Calculations on a C atom (in C3H9O3Si; bonded to 3 H and Si; one of 2 alike) of the adsorbed product of the step O-SiMe3* + O3 → O-SiMe2(CH2-OOOH)* (earlier: SiMe3(NMe2) binds at O-H and loses NMe2 as HNMe2) on silanol-terminated SiO2 (α-cristobalite, (101) face) with 4.9 single ≡Si–OH sites per nm² (coverage 0.61 per nm²) with r2SCAN+rVV10 (remark: the product may have lower forms) yield a C-H bond distance of 1.09 Å, a C-Si bond distance of 1.85 Å and a height above the topmost non-hydrogen atom of the adsorbate-free surface of 1.6 Å.